Calculated properties

Compound; Symmetry; Theory; Remark; Energy of formation [eV per atom]
C2HfTa; Pmmn; HSE; doubtful: it includes the strain energy of another functional's geometry; -0.94
NaPS2; Cc; r²SCAN; -; -0.74
Ag2K; Imma; PET-OMAD-S (machine-learned potential); -; 0.15
Ac3LuO4Se2; Cm; r2SCAN+D3(BJ); doubtful: it includes the strain energy of another functional's geometry; -3.33
Ag3BMg; P6_3/mmc; r²SCAN; -; 0.29
C2MoSi2Ti3; Pmm2; SevenNet-l3i5 (machine-learned potential); -; -0.41
TiCu2Sb; P4/mmm; r2SCAN+SOC; -; -0.16
MoRu2W3; Cmmm; r²SCAN; -; 0.19